Computed values

Calculations on the SiH3–Cl bond-breaking step SiH3Cl* → SiH3* + Cl* on Si-terminated CoSi2(111) with 1.8 PF3 nm⁻² preadsorbed (A = 1.12 nm²) with optB88-vdW//rev-vdW-DF2 (remark: not checked against measurements) yield a reaction energy with each species adsorbed separately of -0.49 eV.
With DD-r2SCAN, we obtain for a substitutional As impurity paired with a substitutional Pt impurity (As(Si)–Pt(Si)) in Si-I (μ_tot(q = 0) = 1 μB, μ_tot(q = -1) = 2 μB) (remark: the spin is unsure) a mass-weighted structural difference ΔQ = (Σ mi ΔR_i²)^½ between charge states 0 and -1 of 1.52 amu^½ Å and a largest shift in atomic position between the relaxed 0 and -1 charge states of 0.09 Å.
Calculations on an ordered monolayer of the carboxylic acid C8H8O2 (R-COOH → RCOO* + H*, R = benzyl, H* on a surface anion) on clean wurtzite ZnO(10-10) (3.98 molecules/nm², 2 per cell) with rev-vdW-DF2 (remark: this kind of calculation missed its lab check; such changes were mostly too negative) yield a ΔΦ (vacuum level shift, no band bending) of -0.43 eV.
With DD-r2SCAN, we obtain for Cu at the Y position (Cu(Y)) in cubic O3Y2 (Y site in a shell of 6 O, mean radius 2.28 Å, charge states 0 and -1 with net moments of 2 μB and 1 μB respectively, the -1 state being metastable) (remark: the host also self-traps holes; such values missed their lab check) a vertical photoluminescence energy for hole capture at charge -1 of 0.96 eV and a vertical absorption energy for exciting a valence band electron to the defect at charge 0 of 3.49 eV.
With r2SCAN-D4/SMD//B3LYP-D4, we obtain for aqueous Si-O scission with H3PO4 as the etching species (Si(OSiH3)(OH)2-OSiH3 cluster for SiO2) (1 extra explicit H2O, 1 M etchant, associative mechanism) (remark: this method missed its lab check) a ΔG of the product complex vs. separated reactants (25 °C) of 23.5 kJ mol⁻¹.
Calculations on Sc at the Zr position (Sc(Zr)) in baddeleyite (O2Zr) (total magnetic moment 2 μB for q = +1 and 1 μB for q = 0, metastable configuration at q = 0) with HISS (remark: the same atoms are lower as another defect; from an extrapolated curve; such values missed their lab check) yield a ΔE_rel at q = +1, initial geometry q = 0 of 1.39 eV and a Huang–Rhys factor in charge state +1, starting from the geometry of charge state 0 of 35.
Calculations on the dissociation step Al(CH3CH(CH2)CH3)Cl_ads → Al(CH3CH(CH2)CH3)_ads + Cl_ads at the Al/Ru-terminated (110) face of RuAl with harmonic transition-state theory on optB88-vdW//rev-vdW-DF2 (remark: the same calculation in rev-vdW-DF2 missed its lab check on barriers) yield a decadic logarithm of the forward rate coefficient in s⁻¹ at 200 °C of 9.8, a decadic logarithm of the forward rate coefficient in s⁻¹ at 300 °C of 10.4, a decadic logarithm of the forward rate coefficient in s⁻¹ at 400 °C of 10.7 and a log10(k_rev/s⁻¹) at 300 °C, per site at unit coverages of 11.5.
With DFT (LDA), we obtain for rutile-structured TiO2 with Ti-site co-substitution of 2 Y and 1 W per 16-f.u. supercell (stress-free P1 phase, most stable arrangement tested, ideal rutile frame with a ≤ b, single-domain state at fixed strain and 0 K) (remark: the same calculation in r2SCAN+rVV10 missed its lab check; the rutile cell can't hold a distortion that may lower it; the cell is polar, so this may be a frozen ferroelectric's response; undoped rutile TiO2 comes out much too soft) a static relative permittivity εr (lowest principal value) of 100, an intermediate principal static dielectric constant of 146 and a highest principal value of the static permittivity tensor of 217.
Calculations on a supported Zn_4 cluster on a single layer of MoTe2 (most stable horizontal arrangement) with r2SCAN+rVV10 yield a closest Zn···Zn contact within the cluster of 2.57 Å, a nearest-neighbour distance to surface Te of 3.09 Å, a Bader charge transfer from the cluster to the support (positive when the cluster loses electrons) of 0.23 e, a μ_spin(cluster), Hirshfeld of 0.0 μ_B and an E_adh (vs. isolated cluster at its as-adsorbed geometry, positive if bound) of 1.40 eV.
Calculations on the band of the C-H stretch of CH bonded to two C and Ru (the lower in wavenumber of 2 such; one mode per cell) at the reacting site after the step Ru(EtCp)2 → C14H17Ru* + H* (Ru(EtCp)2 dissociates at a C-H bond of an ethyl's CH3) on Ir(111) surface with a (2×2) overlayer of O in fcc hollows at 0.25 ML coverage (simulation cell of 1.0 nm²) with DFT (PBEsol) (remark: not checked against measurements; the product may have lower forms) yield an integrated IR absorption intensity per cell, polarised along the surface normal of 0.6 km/mol.
With DFT (PBEsol), we obtain for the band of the O-H stretch of weakly hydrogen-bonded OH bonded to two Al and Mo (one mode per cell) at the reacting site before the step O-H* + (O)2MoF4* → (O)3MoF3* + HF (earlier: MoF6 binds at O-H and loses F as HF, then the grafted group loses F as HF to another O-H) on OH-terminated α-Al2O3(0001) with 15.3 bridging OH nm⁻² (simulation cell of 1.4 nm²) (remark: not checked against measurements; rough, from few k-points) an in-plane IR intensity per cell (x + y) of 440 km/mol.
With PBEsol on HSE06 geometries, we obtain for C at the O position paired with Y at the Hf position (C(O)–Y(Hf)) in HfO4Zr [Pc, no. 7] (polar orthorhombic, layer-by-layer Hf/Zr ordering on (001), defect charge 0, total spin 1/2, O site (nearest neighbors: 2 Hf + 2 Zr, avg. 2.19 Å), defect point group ≈ C1) (remark: this charge is never the stable one) a total net spin on carbon atoms of 0.60 electrons, a total net spin on hafnium atoms of 0.07 electrons, a total net spin on oxygen atoms of 0.27 electrons, a total net spin on yttrium atoms of 0.03 electrons and a total net spin on zirconium atoms of 0.03 electrons.
Calculations on a free-standing (-111) slab of monoclinic (P21/c) ZrO2 with 6 cation layers (2 Zr of the second cation layer replaced by Nd, with 1 O vacancy, per 44 Å² cell, no adsorbates) with one-shot HSE06 on r2SCAN+rVV10 orbitals and geometries (remark: the same calculation in r2SCAN+rVV10 missed its lab check; includes a move of the O vacancy to the surface) yield a neodymium segregation energy relative to the mid-slab position, negative values favorable of -0.444 eV per Nd.
Calculations on acidic Si–O hydrolysis (cluster: Si(OSiH3)F2-OSiH3, model for: SiO2, etchant: aq. H3O⁺) (1 extra explicit H2O, 1 M etchant, associative mechanism) with ωB97M-V/SMD//B3LYP-D4 (remark: this method missed its lab check; in ωB97M-V/SMD it lies below a neighboring minimum, so is no barrier from that side; with so few waters the separated reactants lie too high, so the etchant seems too reactive) yield an activation free energy from the separated reactants to the first transition state (Si–O bond formation) at 25 °C of 83.2 kJ mol⁻¹.
Calculations on Pt in solid solution in AlSc [Pm-3m, no. 221] (chemical-potential range limited by precipitation of the pure elements or by vacancies forming spontaneously, without other compounds as competing phases) with RPBE on r2SCAN geometries (remark: the same calculation in r2SCAN missed its lab check; may not be converged with the cell's size; this route is in doubt) yield a Q (V_Sc mechanism, equilibrium, Sc-rich, from the most stable site) of 3.26 eV and an activation energy for Sc-vacancy-mediated diffusion at equilibrium under Al-rich conditions, referenced to the most stable site of 1.01 eV.
Calculations on the gas-phase dissociative electron attachment e⁻ + InCp3 → InCp2 + Cp⁻ with PBE0-D3(BJ)//ωB97X-D3(BJ) (remark: not checked against measurements) yield a thermochemical threshold at 0 K of 0.28 eV.
With LAK on r2SCAN geometries, we obtain for a Ga atom (bonded to 5 O; 2.42 Å from the defect) at interstitial H (charge -1; as a hydroxyl; nearest metals Ga at 2.4 Å, Ga at 2.4 Å, Ga at 2.9 Å, Ga at 3.3 Å and Ga at 3.4 Å) in amorphous Ga2O3 (remark: such values missed their lab check; a learned potential made the glass; metals trap two of the electrons; includes a lasting rearrangement of the glass) a ⁷¹Ga QCC (C_Q) of -25.1 MHz.
With DFT (r2SCAN), we obtain for Rh at the Si position (Rh(Si)) in 3C-CSi (μ_tot(q = +1) = 0 μB, μ_tot(q = 0) = 1 μB) a mass-weighted structural difference ΔQ = (Σ mi ΔR_i²)^½ between charge states +1 and 0 of 0.67 amu^½ Å and a largest shift in atomic position between the relaxed +1 and 0 charge states of 0.05 Å.
With HSE06 on r2SCAN geometries, we obtain for an In atom (bonded to 6 O at 2.11 to 2.28 Å) in amorphous oxide of In and Ga in the atomic ratio 1:2 (pristine structure from quench run 6) (remark: such values missed their lab check, which had only other elements; a learned potential made the glass) a ¹¹⁵In NQCC (C_Q) of 193 MHz.
With rev-vdW-DF2, we obtain for AlH(CH3)2 adsorbed on Al-terminated Al3Ta(110) precovered with 8.6 CH3O per nm² (1.4 nm² cell) (remark: the layer has a lower arrangement that the search missed; a rough estimate, and no saddle; the path's top lies elsewhere) an E_barrier for adlayer penetration, from the gas phase of 0.82 eV.
With rev-vdW-DF2//r2SCAN+rVV10, we obtain for the etch step *Ir + *OH + HF(g) → *Ir-F + H2O(g) (HF turning OH into H2O; once the site has reacted with 1 HF) on unpassivated IrO2(110) surface (cell area 1.20 nm²) (remark: not checked against measurements; a structure isn't fully relaxed; its electronic state is in doubt; other bonds change too) an energy of the separated products relative to the separated reactants of 1.33 eV.
With ωB97M-V//ωB97X-D3(BJ), we obtain for the gas-phase dissociation InCl2(hmds)⁻ → InCl(hmds) + Cl⁻ (hmds: bis(trimethylsilyl)amido) (remark: not checked against measurements) a fragmentation energy at 0 K of 2.31 eV.
Calculations on the band of the symmetric C-H stretch of CH3 bonded to O (2 modes per cell) at the reacting site after the step N-H* + SiPh(OMe)3 → N-SiPh(OMe)2* + MeOH on (0001)-oriented β-Si3N4 with 6.0 NH2 and 6.0 NH surface species per nm² (simulation cell of 1.5 nm²) with DFT (PBEsol) (remark: the product may have lower forms) yield an average length of the stretching bonds of 1.106 Å.
With DD-r2SCAN + one-dimensional multiphonon theory with HSE06 coupling, we obtain for Sc on B's site in cubic BAs [F-43m] (net spin 1 μB at charge +1 and 0 μB at charge 0) (remark: it has rearranged away from the named sites; from an extrapolated curve; such values missed their lab check badly, and real capture can be far faster) a direct multiphonon hole capture cross-section at 300 K, charge state 0 of 4.5e-15 cm².